First-principles data

ScF₃(100) (6-fold coordinated site), ligand transfer F* + Hacac → acac* + HF, which hands acac to a top Sc atom (originally bonded to 6 F), A = 1.62 nm² per surface cell by r²SCAN+rVV10 (remark: not checked against measurements) → energy of the most stable bound configuration located relative to reactants at infinite separation -2.22 eV, E(separated products) − E(most strongly bound state found) 1.35 eV
m-HfO₂, Ir-for-Hf substitution (Ir_Hf), charge +2, spin 3/2, about C1 symmetry, nucleus: O with 1 Ir at 1.93 Å and 2 Hf at 2.13 Å, 1.93 Å from the atom with the most spin by DFT-HSE06 (remark: the ground state is unsure) → isotropic part of the ¹⁷O hyperfine tensor -4.79 MHz, electron–nuclear dipolar coupling constant T for ¹⁷O (A∥ = A_iso + 2T) -6.43 MHz, eQV_zz/h at the ¹⁷O nucleus -5.56 MHz, asymmetry parameter of the electric-field-gradient (EFG) tensor 0.18, net unpaired spin inside the atomic Voronoi polyhedron 0.132 electrons, net s-electron spin within the atom's projector augmented-wave sphere 0.002 electrons
amorphous oxide with a metal composition of In:Ga:Zn = 2:3:1, O atom (bonded to 3 In and 1 Ga; 3.38 Å from the defect) at an O vacancy (charge +2; the missing O was bonded to 1 In and 2 Ga; nearest metals Ga at 2.3 Å, Ga at 2.4 Å, In at 2.6 Å, Zn at 2.8 Å and Ga at 3.1 Å) by DFT-r2SCAN (remark: not checked against measurements; a learned potential made the glass; includes a lasting rearrangement of the glass; without the cell's charged background, about 0.2 eV higher per unit of positive charge; with the core hole its sign may differ) → initial-state O 1s core-level shift (CLS) from the mean O binding energy in the defect-free film -0.12 eV, defect-induced initial-state shift in the O 1s binding energy of the same atom 0.03 eV
hydroxylated (0001) slab of hexagonal La₂O₃ (OH coverage: 10.0 nm⁻²), O atom (in C5H7O2; bonded to C, and to La of the surface) of reacted acetylacetone (enol) (split into C5H7O2 (on La) and H (on O)), coverage = 0.83/nm2 by r²SCAN on r²SCAN+rVV10 geometries (remark: one of several forms of this termination; the surface is metastable, as it has a lower form; other products may be lower; a little less sure, as it converged slowly) → Q_Bader of O (final state, incl. core-hole charge) -0.74 e, ΔN_Bader of the adsorbate (core-hole state minus ground state, overestimates charge transfer) 0.14
clean wurtzite ZnO(10-10) slab, ordered monolayer of the thiol C7H8S (R-SH → RS* + H*, R = benzyl, H* on a surface anion), molecules packed at 3.98 per nm², 2 to a cell by rev-vdW-DF2 (remark: this kind of calculation missed its lab check; such changes were mostly too negative) → work function shift relative to the uncoated surface, from the vacuum potential step in the absence of band bending -0.64 eV
gaseous AlF3(NHMe2), name: (dimethylamine)trifluoroaluminium by G0W0@ωB97X-D3(BJ)//ωB97X-D3(BJ) (remark: not checked against measurements) → BE of occupied level 8 (levels counted from the highest, degeneracies grouped) 15.3 eV, BE of occupied level 9 (levels counted from the highest, degeneracies grouped) 15.4 eV, BE of occupied level 10 (levels counted from the highest, degeneracies grouped) 15.6 eV, BE of occupied level 11 (levels counted from the highest, degeneracies grouped) 16.5 eV, BE of occupied level 12 (levels counted from the highest, degeneracies grouped) 16.9 eV, BE of occupied level 13 (levels counted from the highest, degeneracies grouped) 17.8 eV
insertion channel of the gas-phase SiCl₂ + CuI reaction leading to Cu(SiCl₂I) by ωB97M-V//ωB97X-D3(BJ) (remark: this method missed its lab check on transition metals' reaction enthalpies) → molar reaction enthalpy ΔrH at T = 298 K -113.8 kJ mol⁻¹, molar Gibbs energy change on reaction at 100 °C and a pressure of 1 bar -57.4 kJ mol⁻¹, molar Gibbs energy change on reaction at 200 °C and a pressure of 1 bar -41.6 kJ mol⁻¹, molar Gibbs energy change on reaction at 300 °C and a pressure of 1 bar -26.0 kJ mol⁻¹, molar Gibbs energy change on reaction at 400 °C and a pressure of 1 bar -10.4 kJ mol⁻¹
a-In-Ga-O (cation ratio In:Ga = 1:1), O atom (bonded to 2 In and 1 Ga; 2.72 Å from the defect) at an O vacancy (charge +2; the missing O was bonded to 1 In and 2 Ga; nearest metals Ga at 1.8 Å, In at 1.9 Å, Ga at 2.9 Å, Ga at 3.2 Å and In at 3.7 Å) by DFT-r2SCAN (remark: not checked against measurements; a learned potential made the glass; without the cell's charged background, about 0.2 eV higher per unit of positive charge; with the core hole its sign may differ) → initial-state O 1s core-level shift (CLS) from the mean O binding energy in the defect-free film -0.06 eV, defect-induced initial-state shift in the O 1s binding energy of the same atom 0.14 eV
SiO₂ (amorphous) with 2.1 × 10¹⁴ OSiMe3/cm² and 2.1 × 10¹⁴ OH/cm², etch step (*O)3Si(OSi(CH3)3) + HF(g) + NH3(g) → (*O)2SiF(OSi(CH3)3) + *OH + NH3(g) (HF breaking the Si-O back bond, with NH3 as the proton's relay), at the silicon atom originally bound to oxygen at 1.59, 1.61, 1.65 and 1.65 Å, with the 1.61 Å bond being cleaved, 1.45 nm² slab model by rev-vdW-DF2//r²SCAN+rVV10 (remark: not checked against measurements; one patch of a glass that a learned potential made; one site of one small amorphous model) → simultaneous adsorption energy of both reactant molecules (below zero when bound) -1.45 eV, overall reaction energy (isolated reactants to isolated products) -0.14 eV, net energy change from separated reactants to separated products at the best site located -1.42 eV, energy of the adsorbed products relative to the separated reactants -0.78 eV
β-Si₃N₄ in P6₃/m, Ge-for-Si substitution neighboring a P-for-Si substitution (Ge_Si–P_Si), charge 0, spin 1/2, about C1 symmetry, nucleus: Ge with 4 N at 1.86 to 2.02 Å, part of the defect and with the most spin by DFT-HSE06 (remark: this charge is never the stable one) → germanium-73 quadrupole coupling constant (QCC) 30.0 MHz, asymmetry parameter of the electric-field-gradient (EFG) tensor 0.54, net unpaired spin inside the atomic Voronoi polyhedron 0.373 electrons, net s-electron spin within the atom's projector augmented-wave sphere 0.180 electrons, p-orbital spin population in the atom's PAW sphere 0.096 electrons, atomic d spin population ρd (PAW sphere) 0.014 electrons
SiH₃CH₃(a) → SiH₂CH₃(a) + H(a) on Si-terminated NbSi₂(10-12) predosed to a coverage of 16.3 F atoms/nm², lateral cell area: 1.53 nm² by harmonic transition-state theory on r²SCAN+rVV10//rev-vdW-DF2 (remark: the same calculation in rev-vdW-DF2 missed its lab check on clean surfaces' barriers; the layer has a lower arrangement that the search missed; the surface itself rearranges; the layer rearranges into a higher form than its reference, and a lower one may exist; may include a further rebuilding of the surface) → log10(reaction probability per collision from the gas) at 300 °C, site blocking by the layer ignored -15.0
HfSi₂ in Cmcm, freestanding (110) thin film (t = 0.83 nm), 14 atomic layers, symmetric Si termination, as-cut d12 = 0.38 Å to the subsurface Si layer by PBEsol on rescaled r²SCAN geometries (remark: not checked against measurements) → E − E_bulk per atom (0 K, μ of excess atoms set to that of diamond-cubic Si) 0.430 eV per atom, 0 K surface excess energy per nominal area with a diamond-cubic silicon reservoir for off-stoichiometric atoms 1.78 J m-2
aqueous conversion of [Y(C2H3O2)(OH)(H2O)5]⁺ (distorted dodecahedral, singlet, ligand bound by 2 carboxyl O) to [Y(C2H3O2)(OH)(H2O)6]⁺ (square antiprismatic, singlet, ligand bound by 1 carboxyl O), balanced by liquid water; ligand, in any protonation state: acetate by PBE0-D3(BJ)/SMD//B3LYP-D4 with no outer waters (remark: not checked against measurements) → standard Gibbs energy difference (products − reactants) at 25 °C 11.0 kJ mol⁻¹
amorphous Al2O3 with 7.2 OH per nm², Zr atom (bonded to 4 N, and to O of the surface) of intact adsorbed Zr(NMe2)4, coverage 0.45 per nm² by PBEsol ΔSCF on r²SCAN+rVV10 geometries (remark: not checked against measurements; one small patch, and a learned potential made the glass; the surface is metastable, as it has a lower form; at best metastable, as a reacted form is lower; less sure for a transition metal in a compound) → Zr 3d5/2 binding energy shift referenced to Zr bonded to 4 N in gas-phase tetrakis(dimethylamido)zirconium 0.58 eV
Nb_Ta in a-Ir₄₅Ta₅₅, mean of the per-site values by RPBE on r²SCAN geometries (remark: not checked against measurements; a learned potential made the glass; only 2 sites gave a value; sites were chosen for an easy hop of the host's atom) → attractive interaction energy with a neighbouring Ta vacancy (negative if repulsive) 0.05 eV, energy barrier for hopping into an adjacent Ta vacancy 0.44 eV
reaction RuCp2* → Ru(Cp)* + (Cp)* on Ru(10-15) precovered with 8.9 CO per nm², lateral cell area: 1.69 nm² by rev-vdW-DF2 (remark: the saddle has no imaginary mode on a rigid slab) → dTS(Ru-C), breaking bond 3.10 angstrom, q_ads(TS), net Bader charge 0.39 e, ZPVE correction to the forward barrier height 0.05 eV